[r²SCAN+rVV10] ZnSnAs2 (space group P-4m2): electron band mass = 0.03 m0
[r²SCAN] Sr2Pt3Al5 (space group Cmc21): average Sr Bader charge = 1.30 e, average Pt Bader charge = -3.23 e, average Al Bader charge = 1.42 e
[HSE06] Sc4Mo2Si3C3 (space group C2/c): calculated E_g = 0.00 eV
[r²SCAN] Y2Sc2In2O (space group I4/mmm): Sc–O nearest-neighbor distance = 2.21 Å, Y–O nearest-neighbor distance = 2.62 Å, Sc–In nearest-neighbor distance = 3.07 Å
[r²SCAN] Ru5Pt7 (space group Cm): Ru–Pt nearest-neighbor distance = 2.61 Å, NN Ru–Ru separation = 2.61 Å, NN Pt–Pt separation = 2.70 Å
[r²SCAN+U] Sr2AlUO6 (space group Fm-3m): Al–O nearest-neighbor distance = 1.91 Å, U–O nearest-neighbor distance = 2.13 Å, Sr–O nearest-neighbor distance = 2.86 Å
[r²SCAN] double perovskite Ba2CaTeO6: electron occupation of the 2p subshell per oxygen atom = 5.2, mean energy of the filled oxygen 2p states measured from the valence band edge = -1.79 eV
[r²SCAN] CaLa2Ir9 (space group R-3m): average volume of calcium atoms by Bader partitioning = 12.5 Å^3, average volume of lanthanum atoms by Bader partitioning = 19.1 Å^3, average volume of iridium atoms by Bader partitioning = 18.8 Å^3
[r²SCAN+rVV10] ordered FeTe0.75Se0.25 (space group P1): electron occupation of the 3d subshell per iron atom = 6.6, mean energy of the filled iron 3d states measured from the valence band edge = -2.93 eV, electron occupation of the 5s subshell per tellurium atom = 1.9, mean energy of the filled tellurium 5s states measured from the valence band edge = -11.48 eV, electron occupation of the 5p subshell per tellurium atom = 4.5, mean energy of the filled tellurium 5p states measured from the valence band edge = -3.06 eV
[r²SCAN+rVV10] Rb2Sc2Sb2S (space group I4/mmm): density of states at the Fermi level = 0.20 per eV per atom
[r²SCAN+rVV10] Ca5Bi2 (space group C2/c): average Ca Bader charge = 0.98 e, average Bi Bader charge = -2.44 e
[r²SCAN+rVV10] TlCeS2 (space group R-3m): average Tl Bader charge = 0.60 e, average Ce Bader charge = 1.87 e, average S Bader charge = -1.23 e
[r²SCAN] V4Ga2CN (space group P-3m1): average V Bader charge = 1.20 e, average Ga Bader charge = -0.65 e, average C Bader charge = -1.79 e, average N Bader charge = -1.74 e
[r²SCAN] Sc2ZrNi4Ge2Si2 (space group Immm): principal EFG component V_zz at the Ge site = -4.83 ×10²¹ V/m², germanium electric field gradient (EFG) asymmetry parameter = 0.09, Ge quadrupolar coupling magnitude = 22.9 MHz, highest nuclear quadrupole resonance frequency of germanium = 3.82 MHz, principal EFG component V_zz at the Si site = 2.72 ×10²¹ V/m², silicon electric field gradient (EFG) asymmetry parameter = 0.41
[r²SCAN+rVV10] Ba2Ag2NpS5 (space group C2/m): average Ag Bader charge = 0.34 e, average Ba Bader charge = 1.48 e, average Np Bader charge = 2.00 e, average S Bader charge = -1.13 e
[r²SCAN] Sr2PtScO6 (space group Fm-3m): Pt–O nearest-neighbor distance = 1.96 Å, Sc–O nearest-neighbor distance = 2.04 Å, Sr–O nearest-neighbor distance = 2.83 Å
[r²SCAN] Zr3Ti4 (space group P63/m): ε_2 at 3 eV excluding the intraband (Drude) term = 16, ε_2 at 5 eV excluding the intraband (Drude) term = 7.5
[r²SCAN] YbTaO4 (space group P2/c): electron band mass = 39.00 m0
[r²SCAN] Nb2Pd9Sb (space group P4/mmm): density of states at the Fermi level = 0.47 per eV per atom
[r²SCAN+U] ZnInMoF6 (space group P312): mean combined spin moment of each Mo atom and the polarization it induces = 3 μ_B
[HSE06] RbPuVCl6 (space group P-31c): calculated E_g = 2.82 eV
[r²SCAN] RbCu4S3 (space group P4/mmm): real part of the relative permittivity at 633 nm = 5.1, imaginary part of the dielectric function at 633 nm = 0.84
[r²SCAN+U+rVV10] MnSO3·3H2O (space group P21/c): effective mass m_n* for electrons 16° away from the a axis = 4.5 m0, electron effective mass m_e* at 16° from the (001) normal = 7.5 m0, electron mass parallel to the b-axis = 13 m0
[r²SCAN+rVV10] Cs3YSc2Se6 (space group C2/m): Sc–Se nearest-neighbor distance = 2.75 Å, Y–Se nearest-neighbor distance = 2.86 Å, Cs–Se nearest-neighbor distance = 3.49 Å
[r²SCAN+rVV10] ordered Sn3PSe1.5S0.5 (space group C2/m): Drude plasma energy ħΩ_p = 4.17 eV, r.m.s. Fermi speed = 6.65 ×10⁵ m/s, ρλ = 20.3 ×10⁻¹⁶ Ω m², min. plasma freq. = 3.60 eV, maximum Drude plasma frequency = 4.43 eV, best-axis ρλ = 18.2 ×10⁻¹⁶ Ω m²
[r²SCAN] Cs4Au7Sn2 (space group R-3m): average volume of cesium atoms by Bader partitioning = 35.8 Å^3, average volume of gold atoms by Bader partitioning = 30.0 Å^3, average volume of tin atoms by Bader partitioning = 28.6 Å^3
[r²SCAN] ZrTi5C6 (space group C2/m): Ti–C nearest-neighbor distance = 2.14 Å, Zr–C nearest-neighbor distance = 2.25 Å
[HSE06] K2MnSnBr6 (space group R-3): largest magnitude of the magnetisation integrated over one Mn-centred atomic sphere = 4.54 μ_B
[r²SCAN] CaRh3Sn2 (space group P6/mmm): total DOS at the Fermi energy calculated with SOC = 0.41 per eV per atom
[r²SCAN+U] KBa2PuO6 (space group P21/c): net spin moment = 0.10 μB per atom
[r²SCAN+rVV10] ordered KCaAs0.5P0.5 (space group P4mm): hole effective mass m_h* in the (001) plane = 4.4 m0, effective hole mass along the crystallographic c axis = 5.6 m0
[r²SCAN] GdGeSbO6 (space group P312): electron occupation of the 2p subshell per oxygen atom = 5.0, mean energy of the filled oxygen 2p states measured from the valence band edge = -2.00 eV